First-principles data

CH3CH2OH* decomposition to CH3CHOH* + H* over Mo(110) in the presence of coadsorbed ethylcyclopentadienyl (EtCp) at 2.3 nm⁻², 1.75 nm² cell
functional: harmonic transition-state theory on optB88-vdW//rev-vdW-DF2
remark: the same calculation in rev-vdW-DF2 missed its lab check on clean surfaces' barriers
log10 of the forward rate constant in s⁻¹ (200 °C): 2.4
log10 of the forward rate constant in s⁻¹ (300 °C): 3.9
log10 of the forward rate constant in s⁻¹ (400 °C): 5.0
log10 of the backward rate constant in s⁻¹ (300 °C, per site at unit coverages): -0.4
log10 of the reaction probability per collision from the gas (300 °C, if the layer doesn't block it): -7.3

the reaction Ir(cod)(Cp)* → Ir(cod)* + (Cp)* on Ir(111) precovered with 5.6 CO per nm², 1.61 nm² cell, cod: 1,5-cyclooctadiene
functional: harmonic transition-state theory on RPBE//rev-vdW-DF2
remark: the path may rise further; only an estimate, as no saddle converged; may be too fast, as any rise to the separated fragments isn't counted; the reactant is unbound in this method, so this means little
log10 of the forward rate constant in s⁻¹ (200 °C): 4.9
log10 of the forward rate constant in s⁻¹ (300 °C): 6.1
log10 of the forward rate constant in s⁻¹ (400 °C): 6.9

the reaction Rh(C2H4)2(acac)* → Rh(C2H4)(acac)* + C2H4* on Rh(111) precovered with 10.2 O per nm², 1.57 nm² cell, acac: acetylacetonate
functional: harmonic transition-state theory on rev-vdW-DF2
remark: this method missed its lab check on clean surfaces' barriers; includes a transfer of charge that depends on the cell, and is probably overstated; may be too fast, as any rise to the separated fragments isn't counted
log10 of the forward rate constant in s⁻¹ (200 °C): 5.4
log10 of the forward rate constant in s⁻¹ (300 °C): 7.3
log10 of the forward rate constant in s⁻¹ (400 °C): 8.6

reaction Co(iPr-amd)2* → Co(iPr-amd)* + iPr-amd* on Si-terminated CoSi2(111) precovered with 0.7 iPr-amd per nm², 1.49 nm² cell, iPr-amd: N,N'-diisopropylacetamidinate
functional: harmonic transition-state theory on r²SCAN+rVV10//rev-vdW-DF2
remark: the same calculation in rev-vdW-DF2 missed its lab check on clean surfaces' barriers; a lower path may have been missed; only an estimate, as no saddle converged; may be too fast, as any rise to the separated fragments isn't counted; may be bound too weakly, as this method favours another spin
log10 of the forward rate constant in s⁻¹ (200 °C): -3.4
log10 of the forward rate constant in s⁻¹ (300 °C): -0.3
log10 of the forward rate constant in s⁻¹ (400 °C): 1.8
log10 of the reaction probability per collision from the gas (300 °C, if the layer doesn't block it): -11.3